According to GGA-PBEsol, Al4As3P in P-43m has an a of 5.622 Å.